Simulation summary

formula & symmetry & method & result \\
\hline
Ti2CrTe6 & #164 & r²SCAN+rVV10 & cell volume per atom 26.8 Å³/atom \\
AlCu4La2Ge3 & #115 & DFT-r2SCAN & ε2 at 3 eV excluding the intraband (Drude) term 13; ε2 at 5 eV excluding the intraband (Drude) term 8.7 \\